First-principles data

Sc5YN6 in #10 by HSEsol -> calculated smallest direct gap 0.803 eV
In2O3 in #152, +1% biaxial strain in the (11-20) plane, other dimensions held by PBE0@PBE -> calculated smallest direct gap 1.912 eV [expt.: In2O3 (Ia-3): optical gap = 3.75 eV (direct, undoped)]
RbPb2PBr2 in P-6m2, -2% biaxial strain in the (0001) plane by WC -> calculated smallest direct gap 0.350 eV
Zn3S2Se in P3m1, +2.4% biaxial strain in the (11-20) plane by PBE -> calculated smallest direct gap 1.115 eV